First-principles data

orthorhombic B7Tb3W (space group Cmcm) | r2SCAN | elastic constant C11: 343 GPa | elastic constant C12: 94.0 GPa | elastic constant C13: 85.2 GPa | elastic constant C22: 325 GPa | elastic constant C23: 92.9 GPa | elastic constant C33: 387 GPa
BaSr5Ga4 (space group C2/m) | r2SCAN | elastic constant C46: -2.5 GPa
HfTaMo6 (space group Amm2) | r2SCAN | elastic constant C11: 359 GPa | elastic constant C12: 155 GPa | elastic constant C13: 205 GPa | elastic constant C22: 403 GPa | elastic constant C23: 150 GPa | elastic constant C33: 358 GPa
monoclinic Mo2V4W5 (space group C2/m) | r2SCAN | elastic constant C44: 115 GPa | elastic constant C55: 118 GPa | elastic constant C66: 107 GPa | elastic constant C15: 21.7 GPa | elastic constant C25: -27.0 GPa | elastic constant C35: 5.6 GPa